Computed values

Al5Cu [No. 10]
functional: EAM (force field)
cell volume per atom: 14.5 Å3/atom

TiZrC2 [No. 59], (010) face, 4.8 Å thick
functional: DFT-PBEsol
surface formation energy: 3.12 J m-2